{"formula": "TiGeO4", "sg": "Cmmm", "case": "ion: O, by: vacancy, directions: 1", "xc": "a learned potential (on structures that it relaxed and DFT didn't)", "MLIP migration energy for vacancy-mediated O diffusion along the most favorable pathway [eV]": 1.50}
{"formula": "Zr2Fe3Al", "sg": "P63/mmc", "xc": "DFT-r2SCAN", "compression modulus [GPa]": 129}
{"formula": "Ti6N5", "sg": "C2/m", "case": "(010)-oriented surface", "xc": "DFT-r2SCAN", "work function Φ [eV]": 2.9}
{"formula": "hcp ruthenium", "sg": "P63/mmc", "case": "(0001)-oriented surface", "xc": "the study of adsorption in HSE06 (starting from r2SCAN's structures)", "CO adsorption energy (HSE06) [eV]": -2.004}